DFT results

Q: What does DD-PBE0 on HSE06 geometries give for a vacancy on the Al sublattice in corundum (aluminum(III) oxide) (charge state -2, total spin 1/2, approximate point group C1)?
A: The net spin on all the Al atoms is -0.02 electrons and the net spin on all the O atoms is 1.02 electrons.

Q: What does DFT (LDA) give for polar orthorhombic (Pca21) HfO2 with Sr on 3.12% of the cation sites and compensating vacancies on 1.56% of the O sites ((111) film at 0% biaxial strain, one quasi-random Hf31SrO63 cell, single domain, axis 1 the long one and 3 along the polarization as counted from fluorite) (remark: not checked against measurements)?
A: The elastic constant C11 is 409 GPa, the elastic constant C22 is 391 GPa, the elastic constant C33 is 384 GPa, the elastic constant C23 is 132 GPa, the elastic constant C13 is 132 GPa and the elastic constant C12 is 163 GPa.

Task: estimate the DFT-r2SCAN result for an O atom (bonded to 2 In and 2 Ga at 1.89 to 2.39 Å) in low-density non-crystalline InGaZnO4 (mass density 5.53 g/cm³) (sample 5, generated by quenching, no defect introduced) (remark: such values missed their lab check; a learned potential made the glass).
Answer: quadrupole coupling C_Q of ¹⁷O 3.24 MHz and field-gradient asymmetry η 0.28

Task: estimate the DFT-PBEsol result for chlorine substituted for cobalt at the Σ11 (113)[1-10] symmetrical tilt grain boundary in fluorite-structured CoSi2 (solute concentration at the boundary of 1 atom/0.94 nm²) (remark: not checked against measurements; the fracture surfaces are metastable).
Answer: Rice-Wang change in the work of separation per solute atom (negative if embrittling) (solute at its most stable site on either fracture surface) -4.33 eV

Task: estimate the a collision-limit estimate on CCSD(T)//PBE0-D3(BJ) result for the gas-phase reaction RhCl2 → RhCl + Cl (remark: not checked against measurements; spin-orbit coupling is treated only roughly; the program warned about an electronic state).
Answer: log10 of an upper bound on the high-pressure rate constant in s⁻¹ (200 °C) -12.7, log10 of an upper bound on the high-pressure rate constant in s⁻¹ (300 °C) -7.6 and log10 of an upper bound on the high-pressure rate constant in s⁻¹ (400 °C) -4.0

Task: estimate the rev-vdW-DF2 result for NH2 adsorbed on the Si-terminated (112) surface of tetragonal WSi2 (remark: this method missed its lab check).
Answer: formation energy (against NH3(g) and H2(g)) -1.07 eV

Q: What does transition-state theory on ωB97M-V//r2SCAN+rVV10 give for the reaction N-H* + Hf(OtBu)4 → N-Hf(OtBu)3* + tBuOH (Hf(OtBu)4 = tetrakis(tert-butoxo)hafnium) on amorphous Si3N4 surface with 4.3 NH2 nm⁻² and 4.3 NH nm⁻² (2.33 nm² supercell, gas pressure 10 Pa) (remark: r2SCAN+rVV10 missed its lab check on sticking probabilities; its edge-sharing tetrahedra may be unusually reactive; one patch of a glass that a learned potential made; the slab has a lower form)?
A: The log10 of the net rate per site in s⁻¹, ignoring competing reactions (150 °C) is 4.1, the log10 of the net rate per site in s⁻¹, ignoring competing reactions (250 °C) is 3.5, the log10 of the net rate per site in s⁻¹, ignoring competing reactions (350 °C) is 1.9 and the log10 of the net rate per site in s⁻¹, ignoring competing reactions (450 °C) is 0.7.

Q: What does r2SCAN-D4//ωB97X-D3(BJ) give for the gas-phase dissociative ionization e⁻ + InMe(NMe3) → InMe + NMe3⁺ + 2 e⁻ (remark: not checked against measurements)?
A: The thermochemical threshold energy at 0 K is 7.97 eV.

Task: estimate the rev-vdW-DF2 result for an ordered monolayer of the silanetriol C12H25F3O3Si (O-H* + R-Si(OH)3 → O-Si(OH)2R* + H2O, R = 12,12,12-trifluorododecyl) on hydroxylated (0001) surface of α-quartz SiO2 (geminal silanols, 9.7 OH/nm²) (3.25 × 10¹⁴ molecules/cm², 2 per cell) (remark: the silanes aren't cross-linked).
Answer: number of gauche bonds in the tails 0 per cell, mean number of bonds to the surface 1 per molecule and mean bond length from the molecule's Si to the surface's O 1.69 Å

Task: estimate the RPA+rSE@PBEsol//r2SCAN+rVV10 result for AlMe3 adsorbed on Si0.5Ge0.5(100)-(2×1), with one H on each dimer atom (non-dissociative adsorption, θ = 0.82 nm⁻²) (remark: not checked against measurements; one random arrangement of the alloy; counts from the monomer, though the vapour can be largely dimers; at best metastable, as a reacted form is lower in r2SCAN+rVV10).
Answer: adsorption energy (negative if bound) -0.57 eV

Task: estimate the RPBE ΔSCF on r2SCAN+rVV10 geometries result for a Si atom (bonded to H and 3 N) of intact adsorbed SiH(NMe2)3 on uncovered (111) face of copper (adsorbed at an areal density of 1.14/nm²) (remark: its lab check passed, but had no case like this).
Answer: core-level Si 2p3/2 binding energy (from the Fermi level, calibrated to one measured line) 101.15 eV

Q: What does rev-vdW-DF2 give for *CHCHCO → *CCHCO + *H over Rh(111)?
A: The C-H distance in the transition state (breaking bond) is 1.58 Å, the magnitude of the transition state's imaginary frequency (rigid slab) is 792 cm-1, the net Bader charge on the adsorbate in the transition state is -0.65 e and the zero-point correction to the forward barrier is -0.13 eV.

Q: What does PBE0-D3(BJ)//ωB97X-D3(BJ) give for gaseous LaBr (name: lanthanum monobromide) (remark: a ground state's spin is unsure; not a one-electron transition, so may not be a spectrum's first strong band)?
A: The vertical ionization energy is 5.68 eV.

Q: What does LAK on r2SCAN geometries give for an H atom (neighbours In at 1.78 Å (which has 5 O), In at 1.94 Å (5 O); nearest O at 2.41 and 2.43 Å) at interstitial H (charge -1; as H on metal; nearest metals In at 1.8 Å, In at 2.0 Å, In at 2.9 Å, Zn at 3.0 Å and Zn at 3.0 Å) in amorphous In-Ga-Zn oxide (In:Ga:Zn = 1:1:2) (remark: such values missed their lab check, which had only other elements; a learned potential made the glass; usually not the lowest form at this charge; includes a lasting rearrangement of the glass)?
A: The quadrupole coupling C_Q of ²H is 0.085 MHz and the field-gradient asymmetry η is 0.01.

Q: What does ωB97M(2)//PBE0-D3(BJ) give for the gas-phase reaction Mo(PF3)4 → Mo(PF3)3 + PF3 (remark: this method missed its lab check)?
A: The bond dissociation enthalpy at 298 K is 147.5 kJ/mol.

Task: estimate the B3LYP-D4/C-PCM result for the aqueous cleavage of the Ge-Si bond of Ge(SiH3)(OH)2-SiH3 (a cluster model of SiGe) by F⁻ (1 further explicit water, etchant at 1 mol/L, associative path) (remark: this method missed its lab check; with so few waters the separated reactants lie too high, so the etchant seems too reactive; ωB97M-V's barriers for Ge and SiGe are far above those from measured etch rates).
Answer: Gibbs energy rise at 25 °C (between the two points that set ωB97M-V's barrier) 95.0 kJ/mol

Q: What does r2SCAN + T-matrix and Boltzmann transport give for Ge on B's site in cubic BAs in F-43m (charge +1, no free-carrier scattering, 1e20 defects/cm³) (remark: this method missed its lab check on dopants that give free carriers)?
A: The reduction of the lattice thermal conductivity at 300 K is 87 % and the added thermal resistivity at 300 K is 4.5 m K/kW.

Q: What does B2GP-PLYP-D3(BJ)//ωB97X-D3(BJ) give for the gas-phase dissociative ionization e⁻ + CoMe(CO)3 → Co(CO)3 + CH3⁺ + 2 e⁻ (remark: not checked against measurements; the double hybrid and the other functionals disagree; a ground state's spin is unsure; spin-contaminated)?
A: The thermochemical threshold energy at 0 K is 12.67 eV.

Task: estimate the PBE0-D3(BJ)//ωB97X-D3(BJ) result for the gas-phase dissociation ZrCl2(NEtMe) → ZrCl2 + NEtMe (remark: not checked against measurements).
Answer: bond dissociation energy at 0 K 4.00 eV

Q: What does RPBE//rev-vdW-DF2 give for HCl_ad on the NiAl(110) facet terminated by both Al and Ni and already bearing O adatoms at an areal density of 8.5 nm⁻² (cell cross-section 0.94 nm^2) (remark: the same calculation in rev-vdW-DF2 missed its lab check on clean surfaces)?
A: The adsorption energy (negative if bound) is 0.10 eV and the change in adsorption energy from the clean surface (positive if weaker) is 0.10 eV.

Task: estimate the ωB97M-V//r2SCAN+rVV10 result for the etch reaction AlF3(s) + 2 THF(g) → AlF3(THF)2(g) of bulk AlF3 in R-3c (remark: only r2SCAN+rVV10 has a lab check's verdict).
Answer: overall reaction energy per atom removed 0.72 eV

Q: What does r2SCAN ΔSCF on r2SCAN+rVV10 geometries give for a C atom (bonded to 3 H and C; 2.1 Å above the adsorbate-free surface's top heavy atom) of intact adsorbed acetylacetone (enol) on Ru(0001)-(2×2) with 0.25 ML of O in hcp sites (adsorbed at an areal density of 0.99/nm²) (remark: its lab check passed, but had no case like this)?
A: The core-level C 1s binding energy (from the Fermi level, calibrated to one measured line) is 284.67 eV.

Task: estimate the r2SCAN+rVV10 on rescaled rev-vdW-DF2 geometries result for Ni-doped Mo(110) (one substitutional Ni in the topmost layer) (remark: the same calculation in rev-vdW-DF2 missed its lab check on pure metals).
Answer: substitution energy (Ni taken from ferromagnetic solid Ni, Mo returned to solid Mo) 0.11 eV and segregation energy (from the like site 4.4 Å deep, negative if this site is favored) -0.90 eV

Task: estimate the harmonic transition-state theory on RPBE//rev-vdW-DF2 result for the reaction Al(C2H5)3Cl* + Cu* → Al(C2H5)2Cl* + Cu(C2H5)* on Al-terminated θ-CuAl2(001) (remark: the path may rise further; only an estimate, as no saddle converged).
Answer: log10 of the backward rate constant in s⁻¹ (300 °C, per site at unit coverages) 4.0